## Ni₂PClBr₂, 2D sheet, uniaxial strain of -1.5% in the sheet plane, transverse to the shortest primitive vector
DFT-PBEsol results
in-plane transverse strain: 0.062 %

## tungsten disulfide, 2D sheet, +1.5% uniaxial strain along the shortest lattice vector
DFT-PBE results
in-plane transverse strain: -0.212 %

## Hf₂ZrS₄Se₂, 2D sheet, +0.8% uniaxial strain along the shortest lattice vector
DFT-r2SCAN results
in-plane transverse strain: -0.154 %

## AlTaSe₂Te₂, 2D sheet, +1.5% uniaxial strain along the shortest lattice vector
DFT-PBEsol results
in-plane transverse strain: -0.380 %